Within r²SCAN, Ga substituting for Al in CaAl2B2O7 in R32 (1 in 8) is found to have an energy of substitution of 3.18 eV.
A (112̄0)-oriented surface of TaCrGaC (tantalum chromium gallium carbide) in P3̄m1 (6.0-Å-thick slab) was studied in PBEsol, where its net magnetization equals 0.26 μB per atom.
Within HSE12s, the Sr-Ca-Au compound Sr₂CaAu in Pnma is found to have a DOS within ~0.4 eV of E_F of 0.771 states/eV per atom.
Within HISS, the (100) surface of Rb2TiCl4Br2 in I4/mmm (3.6 Å film) (remark: doubtful: it includes the strain energy of another functional's geometry) is found to have an E_surf of 0.10 J m⁻².
The neutral point defect Va_O in La₂Sc₂In₂O (lanthanum scandium indium oxide) in I4/mmm (35-atom cell, chemical potentials of the pure elements) was studied in PBEsol, where its ΔE_f equals 6.48 eV.
The point defect Bi_Te in W₃MoS₇Te in P3m1 (1 of 4 replaced) was studied in r2SCAN+rVV10, where its energy of substitution equals 1.36 eV.
Au2Ag7 in P-62m was studied in PBEsol, where its atomic volume equals 16.9 A^3/atom.
Within HISS, the neutral point defect Va_Sb in HfNi₆Sb (hafnium nickel antimonide) in P4/mmm (32 atoms per supercell) is found to have a DOS within ~0.4 eV of E_F of 0.304 states/eV per atom.
Ta₂WB₆ (tantalum tungsten boride) in R3̄m was studied in LDA, where its DOS within ~0.4 eV of E_F equals 0.363 states/eV per atom and its energy relative to the composition-weighted average of TaB₂ and WB₂ in their P6/mmm forms equals 1.622 meV per atom.
The neutral point defect Cu_S (5-fold site) in KThCuS₃ (potassium thorium copper sulfide) in Cmcm (36-atom cell, chemical potentials of the pure elements) was studied in HSE06 (remark: doubtful: it includes the strain energy of another functional's geometry), where its ΔE_f equals 5.03 eV.
Within HSE06, a (110)-oriented surface of K₂NiF₆ (potassium nickel fluoride) in Fm3̄m (8.6-Å-thick slab) is found to have a nearest-neighbor distance averaged over all atoms of 1.995 Å, a distance between the top and bottom atomic planes of the slab of 8.086 Å and a minimum interatomic distance of 1.757 Å.
Within r²SCAN, a (010)-oriented surface of CsRbO₂Cl in Cm (9.7-Å-thick slab) is found to have a nearest-neighbor distance averaged over all atoms of 2.326 Å, a distance between the top and bottom atomic planes of the slab of 7.390 Å and a minimum interatomic distance of 1.314 Å.
A (110)-oriented film of Co₂AlSi (cobalt aluminum silicide) (around 8 Å in thickness, indices relative to the ordered structure's axes, outermost Al exchanged for In) was studied in vdW-DF-C09 (remark: doubtful), where its electron work function equals 4.62 eV.
A (010)-oriented surface of Ba-Ir-Pd-In compound Ba₂IrPdIn₄ in Amm2 (9.0-Å-thick slab) was studied in PBEsol, where its E_surf equals 0.91 J m⁻².
Co2Pd6Ni in Fmmm was studied in r²SCAN, where its atomic volume equals 13.8 A^3/atom.
Within PBEsol+DMFT, the neutral point defect Va_Se in Zr₃Ti₃CoSe₂ (zirconium titanium cobalt selenide) in P31m (27 atoms per supercell) is found to have a maximum long-time d-shell magnetic moment in the paramagnetic phase of 0.204 Bohr magnetons and a largest instantaneous d-electron local moment of 1.639 Bohr magnetons.
NiAlS₂ (nickel aluminum sulfide) in I4̄2d was studied in HSEsol, where its maximum local spin moment equals 0.921 Bohr magnetons.
A (100)-oriented surface of YMn₂Ge₂ (yttrium manganese germanide) in I4/mmm (3.9-Å-thick slab) was studied in PBEsol, where its E_surf equals 1.87 J m⁻².
Within N12, the (110) surface of Ir5Pt in P4/mmm (5.8 Å film) is found to have a theoretical energy gap of 0.00 eV.
Within HSE06+D3(BJ), the point defect P_S (site 2 of 3) in V₂Pt₂S₃Se₅ in Cm (1 of 6 replaced) (remark: doubtful: it includes the strain energy of another functional's geometry) is found to have an energy of substitution of 1.42 eV.
Within LDA, a (110)-oriented surface of Na₅Cl₄Br in C2/m (11.4-Å-thick slab) is found to have an ionisation energy of 6.57 eV.
Within r²SCAN, a neutral F interstitial in SnGe2 in Pmm2 (24-atom cell) is found to have a DOS within ~0.4 eV of E_F of 0.119 states/eV per atom.
Within PBEsol, N substituting for O (3-fold site) in M-type GdTaO4 in C2/c (1 in 16) is found to have an energy of substitution of 5.44 eV.
the Mg-Al-Sc-Cd compound MgAlScCd in I4/mmm was studied in LAK, where its DOS within ~0.4 eV of E_F equals 0.384 states/eV per atom.